Computed values

Task: estimate the PBEsol on HSE06 geometries result for substitutional Sb complexed with substitutional Se in silicon (charge 0, spin 1/2, about C3v symmetry, nucleus: Se with 3 Si at 2.42 Å, part of the defect, 2.42 Å from the atom with the most spin) (remark: probably depends on the cell's size; the isotropic part lacks core polarization; in a test radical the isotropic part was over 25% off the all-electron value).
Answer: isotropic ⁷⁷Se hyperfine coupling a 529 MHz and axial ⁷⁷Se hyperfine coupling b (A∥ = a + 2b) 10.9 MHz

Task: estimate the HSE06 hybrid DFT result for Se on N's site in beta-Si3N4 (P63/m) (charge -2, spin 1/2, on the N site with 3 Si at a mean 1.74 Å, about C1 symmetry, nucleus: Se with 3 Si at 2.33 to 2.75 Å, part of the defect, 2.33 Å from the atom with the most spin) (remark: this charge is never the stable one; the isotropic part lacks core polarization; in a test radical the isotropic part was over 25% off the all-electron value).
Answer: isotropic ⁷⁷Se hyperfine coupling a -0.58 MHz and axial ⁷⁷Se hyperfine coupling b (A∥ = a + 2b) 81.5 MHz